Computed values

When Al substituting for Mo at the coincidence interface of tetragonal MoSi2(110) with Ti-terminated TiN(111) (one solute atom per 0.71 nm², matched at 4:9 surface cells, rotated by 0.1°, TiN strained by 0.9% and 0.6%) is calculated with DFT-r2SCAN (remark: not checked against measurements; an idealized interface, with no sites tried inside the TiN; the conductor would break within itself first), the surface segregation energy of a substitutional solute from bulk MoSi2 onto the MoSi2 fracture surface (< 0 when bound) is -3.50 eV.